Computed values

1. zinc substituting for hafnium near the interface of amorphous HfO2 on amorphous InGa3Zn2O8, 0.9 Å into the amorphous HfO2 from interface 2, at a site bonded to 6 O: HSE06 (remark: one site in one model; includes a wider rearrangement of the stack; involves a charge at which the stack's own anions bond to each other; not converged with the cell's size; this method missed its lab check) effective Hubbard correlation energy U of the defect at charge +1 -0.81 eV, effective Hubbard correlation energy U of the defect at charge 0 1.76 eV
2. an O vacancy near the interface of amorphous Al2O3 on bixbyite In2O3(001), 7.2 Å into the bixbyite In2O3 from interface 2, at a site bonded to 4 In: TASK (remark: one site in one model; the same calculation in HSE06 missed its lab check) effective Hubbard correlation energy U of the defect at charge +1 -0.06 eV
3. interstitial oxygen in amorphous indium gallium oxide (In:Ga = 1:5), at a site where it rests at charge 0 as a peroxide ion, with O bonded to Ga at 1.87 Å, Ga at 2.12 Å, and O bonded to Ga at 1.89 Å: r2SCAN (remark: a learned potential made the glass; not checked against measurements, and a related check on crystals missed; a single hole may be bound too weakly; one site in one model; includes a lasting rearrangement of the glass) defect correlation energy U_eff -0.06 eV
4. missing O atom near the interface of a HfO2 film on GaN(0001), 2.1 Å into the amorphous HfO2 from interface 2, the N face, (000-1), of GaN against HfO2, at a site bonded to 3 Hf: r2SCAN (remark: one site in one model; a lower structure may be missing; the same calculation in HSE06 missed its lab check) effective Hubbard correlation energy U of the defect at charge +1 0.45 eV
5. near-interface V_Ga at SiO2/GaN(1-100), 3.4 Å into the GaN from interface 2, at a site bonded to 4 N: r2SCAN (remark: one site in one model; the defect moves or rebonds away from this site; a broken-symmetry spin state; the same calculation in HSE06 missed its lab check) effective Hubbard correlation energy U of the defect at charge +2 -0.21 eV, effective Hubbard correlation energy U of the defect at charge +1 -0.12 eV
6. Si on C's site near the interface of nitrided SiO2 on the polar faces of 4H-SiC, 0.7 Å into the 4H-SiC from interface 1, the Si face, (0001), of 4H-SiC against nitrided SiO2, at a site bonded to 4 Si: TASK (remark: one site in one model; includes a wider rearrangement of the stack; its rebonding leaves an atom further out short of a bond; the same calculation in HSE06 missed its lab check) effective Hubbard correlation energy U of the defect at charge +2 1.31 eV
7. Ga vacancy (V_Ga) near the heterojunction of pseudomorphic Al0.5Ga0.5N with GaN(0001), 1.6 Å into the Al0.5Ga0.5N from interface 1, the Ga face, (0001), of GaN against Al0.5Ga0.5N, at a site bonded to 4 N: TASK (remark: one site in one model; a broken-symmetry spin state; the same calculation in HSE06 missed its lab check) effective Hubbard correlation energy U of the defect at charge 0 0.87 eV
8. C at an interstitial site near the interface between (0001)-oriented 4H-SiC and its Al2O3 overlayer, 1.0 Å into the amorphous Al2O3 from interface 1, the Si face, (0001), of 4H-SiC against Al2O3, bonded to 1 O + 1 Si at charge +2, bonded to 1 Al + 1 H + 1 O + 1 Si at charge -2: HISS (remark: one site in one model; includes a wider rearrangement of the stack; the defect moves or rebonds away from this site; not converged with the cell's size; the same calculation in HSE06 missed its lab check) effective Hubbard correlation energy U of the defect at charge -1 0.81 eV